DFT results

Crystal, Case, Method, Remark, Result
amorphous-phase GeSe2, one HCl molecule, transition-state theory on r²SCAN+rVV10, "not checked against measurements; a learned potential made the glass; uncertain by an order of magnitude or more; a real film may be far more permeable; in some cells the gas only turns or shifts at the saddle, or the barrier is only a lower bound for its path, or a lower path may be missing, or the top is approximate, as no saddle converged, or one of the path's saddles is unconfirmed, so the barrier may be too low", "base-10 logarithm of the dilute-gas permeability P in mol/(m s Pa) at 200 °C, median across 5 cells -20.8; base-10 logarithm of the dilute-gas permeability P in mol/(m s Pa) at 400 °C, median across 5 cells -19.1"
amorphous-phase GeS2, "one HF molecule, in the limiting constriction of one cell, whose centre lies 2.71 Å from the nearest atom of the undistorted network, shortest contact 2.42 Å for H···S", transition-state theory on r²SCAN+rVV10, not checked against measurements; a learned potential made the glass; may hold only below about 10^4 Pa; uncertain by an order of magnitude or more; a real film may be far more permeable, log10 P at 25 °C for that cell (dilute-gas permeability P in mol/(m·s·Pa)) -12.2
amorphous-phase Hf2Si2O5N2, "one He atom, at one cell's bottleneck, in a ring of 1 Hf, 5 Si, 4 N and 2 O atoms, centred 1.98 Å from the nearest atom of the undisturbed glass, closest contact He to O 2.17 Å", transition-state theory on r²SCAN+rVV10, not checked against measurements; a learned potential made the glass; uncertain by an order of magnitude or more; a real film may be far more permeable, log10 P at 25 °C for that cell (dilute-gas permeability P in mol/(m·s·Pa)) -23.5; log10 P at 200 °C for that cell (dilute-gas permeability P in mol/(m·s·Pa)) -19.8; log10 P at 400 °C for that cell (dilute-gas permeability P in mol/(m·s·Pa)) -17.9; log10 P at 900 °C for that cell (dilute-gas permeability P in mol/(m·s·Pa)) -15.9
Si30B8O72 glass (a borosilicate with cation ratio B:Si = 4:15), one CO2 molecule, transition-state theory on PBE0-D3(BJ) on r²SCAN+rVV10 geometries, not checked against measurements; the glass is a bond-switching model; uncertain by an order of magnitude or more; a real film may be far more permeable, "base-10 logarithm of the dilute-gas permeability P in mol/(m s Pa) at 200 °C, median across 5 cells -26.3; base-10 logarithm of the dilute-gas permeability P in mol/(m s Pa) at 400 °C, median across 5 cells -23.2; base-10 logarithm of the dilute-gas permeability P in mol/(m s Pa) at 900 °C, median across 5 cells -19.9"
amorphous ZrSiO4, one Kr atom, transition-state theory on r²SCAN on r²SCAN+rVV10 geometries, not checked against measurements; a learned potential made the glass; uncertain by an order of magnitude or more; a real film may be far more permeable; in some cells what the saddle joins is unconfirmed, "base-10 logarithm of the dilute-gas permeability P in mol/(m s Pa) at 25 °C, median across 5 cells -75.2; base-10 logarithm of the dilute-gas permeability P in mol/(m s Pa) at 200 °C, median across 5 cells -52.8; base-10 logarithm of the dilute-gas permeability P in mol/(m s Pa) at 400 °C, median across 5 cells -41.4; base-10 logarithm of the dilute-gas permeability P in mol/(m s Pa) at 900 °C, median across 5 cells -29.9"
amorphous GeSe, "one Ar atom, at one cell's bottleneck, in a ring of 10 Ge and 6 Se atoms, centred 2.32 Å from the nearest atom of the undisturbed glass, closest contact Ar to Se 2.97 Å", transition-state theory on r²SCAN+rVV10, "not checked against measurements; a learned potential made the glass; the top is approximate, as no saddle converged; uncertain by an order of magnitude or more; a real film may be far more permeable", log10 P at 25 °C for that cell (dilute-gas permeability P in mol/(m·s·Pa)) -31.6; log10 P at 200 °C for that cell (dilute-gas permeability P in mol/(m·s·Pa)) -25.2; log10 P at 400 °C for that cell (dilute-gas permeability P in mol/(m·s·Pa)) -21.9